Computed values

## low-density a-InGaZnO$_{4}$ model with ρ = 5.24 g·cm⁻³, H atom (neighbours Zn at 1.68 Å (which has 2 O), In at 1.90 Å (4 O); nearest O at 2.78 and 2.80 Å) at an O vacancy holding one H (charge 0; as H on metal; the missing O was bonded to 1 In and 2 Zn; nearest metals Zn at 1.9 Å, In at 2.4 Å, Zn at 2.9 Å, Ga at 3.1 Å and Ga at 3.4 Å)
LAK on r²SCAN geometries results
remark: a learned potential made the glass; the structure isn't a minimum in HSE06; this form is never the stable one in HSE06
net s spin on the atom (in its PAW sphere): 0.011 electrons